Crystal & Space group & Case & Theory & Remark & Result \\
\hline
CaVO3 & Cmcm, orthorhombic & - & PBEsol & without LO-TO splitting & highest optical phonon frequency at Γ 928 cm⁻¹ \\
PdPbF6 & R-3m & - & LDA & - & electron effective mass m* 0.58 mₑ \\
2H-WTe2 & P6_3/mmc, hexagonal & +1.6% [0001] uniaxial strain, lateral dimensions fixed & vdW-DF-cx & without LO-TO splitting & highest optical phonon frequency at Γ 246 cm⁻¹ \\
CdGa2SnO6 & P-3m1, trigonal & - & SevenNet-l3i5+D3(BJ) (machine-learned potential) & - & stiffness matrix element C44 43.22 GPa; isotropic Poisson ratio (VRH) 0.313 \\
BeCd3S2Se2 & R3m, rhombohedral & +1% isotropic strain within the (10-10) plane & PBEsol & doubtful & static dielectric constant 10.4 \\
In3PS3 & Cm & - & PET-OMAD-S (machine-learned potential) & without LO-TO splitting & highest optical phonon frequency at Γ 347 cm⁻¹ \\
YNbO4 & P2/c, monoclinic & - & HSE06+BSE & - & EB of the lowest-lying direct exciton 1.068 eV; E_opt (first bright exciton) 4.789 eV; RI at 589 nm (incl. excitons) 2.229 \\
LiCo2IO6 & R3, rhombohedral & - & LDA & doubtful: it includes the strain energy of another functional's geometry & formation enthalpy -1.31 eV atom⁻¹ \\
NaLi2AlF6 & R-3, rhombohedral & - & r2SCAN+rVV10 & - & electron effective mass m* 0.64 mₑ \\
RbCrF6 & R-3, rhombohedral & -3.6% isotropic strain within the (0001) plane & optPBE-vdW & - & largest local spin magnetic moment μ_spin 0.990 μB; energy relative to the unstrained structure 9.662 meV atom⁻¹; average of the two in-plane principal stresses (tension taken as positive) -2.477 GPa \\
CaAlIn5 & P4/mmm & - & PBEsol & - & formation enthalpy -0.16 eV atom⁻¹ \\
Cs4Sn3PbSb4 & P3m1, trigonal & -2.4% biaxial (10-10) strain at constant perpendicular cell length & evGW@r2SCAN & - & computed smallest valence-to-conduction band gap at the same k-point 0.390 eV \\